{"formula": "Hf5Te4", "sg": "I4/m", "case": "Ru substituting for Hf (12-fold site), 1 in 15", "xc": "vdW-DF-cx", "D(E) averaged from about 0.4 eV below to about 0.4 eV above EF [states/eV per atom]": 0.634}
{"formula": "monoclinic BiSrO₂Br(010) surface", "sg": "P2₁/m", "case": "4.2 Å thick film", "xc": "LDA", "E_vac − E_VBM [eV]": 6.34}
{"formula": "Ce4B3C5", "sg": "Pmm2", "xc": "SevenNet-0 (machine-learned potential)", "formation energy from the elements [eV per atom]": -0.42}
{"formula": "rhombohedral Mn₂SSe₂", "sg": "R3̄m", "case": "two-dimensional crystal, 1 layer thick", "xc": "rVV10", "formation energy from the elements [eV per atom]": -0.39}
{"formula": "B2 AlIr", "sg": "Pm3̄m", "xc": "LDA", "remark": "doubtful", "D(E) averaged from about 0.4 eV below to about 0.4 eV above EF [states/eV per atom]": 0.334}
{"formula": "orthorhombic InSc₂YN₄", "sg": "Pmmm", "case": "gallium at the indium position, on 1 of 4 sublattice sites", "xc": "LDA", "calculated largest energy gap near the Fermi level [eV]": 0.582, "calculated gap between the highest occupied and lowest unoccupied levels [eV]": 0.582}
{"formula": "ScZr4N5", "sg": "I4/m", "case": "(110) surface, 15.2 Å film", "xc": "PET-MAD-S 1.6 (machine-learned potential)", "surface energy [J/m2]": 2.41}
{"formula": "Cr4Al13Si4", "sg": "I-4m2", "xc": "PBEsol", "a-axis length [Å]": 7.654, "lattice parameter c [Å]": 10.82}
{"formula": "triclinic HfBi₂SrSO₅", "sg": "P1", "xc": "r2SCAN", "formation energy from the elements [eV per atom]": -2.25}
{"formula": "rutile-type ruthenia", "xc": "r2SCAN", "D(E) averaged from about 0.2 eV below to about 0.2 eV above EF [states/eV per atom]": 0.512}
{"formula": "hexagonal Ir₃Ca₅O₁₂", "sg": "P6̄2m", "case": "carbon at the oxygen position (4-fold site), on 1 of 24 sublattice sites", "xc": "PBEsol", "substitutional energy [eV]": 4.25}
{"formula": "CaSbO4", "sg": "P-1", "xc": "DD-PBE0", "calculated largest energy gap near the Fermi level [eV]": 5.920, "calculated gap between the highest occupied and lowest unoccupied levels [eV]": 5.920}
{"formula": "Mg2Au2Ag3", "sg": "C2/m", "case": "(001) surface, 12.9 Å film", "xc": "AM05", "work function [eV]": 3.82}
{"formula": "Cs2Hg3I8", "sg": "P1", "case": "Se substituting for I (site 4 of 5), 1 in 16", "xc": "TM", "net spin magnetic moment per cell [μ_B]": 1, "highest spin moment of any atom [μ_B]": 0.354}
{"formula": "tetragonal magnesium boronitride (Mg₃BN₃)", "sg": "P4/mmm", "case": "(110) surface plane, 8.7 Å thick film", "xc": "HSE12s", "remark": "doubtful: it includes the strain energy of another functional's geometry", "surface energy [J/m2]": 0.79}
{"formula": "monoclinic Cu₂NiRh", "sg": "C2/m", "xc": "SevenNet-l3i5 (machine-learned potential)", "lowest Γ-point phonon frequency excluding acoustic modes (imaginary reported as negative) [cm-1]": 99.58}